monoclinic HfO2 (P2_1/c), Hf vacancy (V(Hf)), spin-polarized, total moment 0 μB at charge state -2 and 1 μB at charge state -3, not the lowest-energy structure but a metastable one at charge state -3 by DFT-HSE06 (remark: one charge is never the lowest (negative U); one vibration describes it poorly; from an extrapolated curve; such values missed their lab check) -> Huang–Rhys factor for lattice relaxation after the charge-state change -3 → -2, evaluated in charge state -2 41